amorphous SiO2 with 4.1 OH/nm², band of the symmetric C-H stretch of CH3 bonded to Si (2 modes per cell) at the reacting site before the step O-H* + O-SiMe2(NMe2)* → (O)2SiMe2* + HNMe2 (earlier: SiMe2(NMe2)2 binds at O-H and loses NMe2 as HNMe2), 1.5 nm² cell
functional: PBEsol
remark: not checked against measurements; one small patch, and a learned potential made the glass
per-cell infrared absorption intensity for light polarized normal to the surface: 0.6 km/mol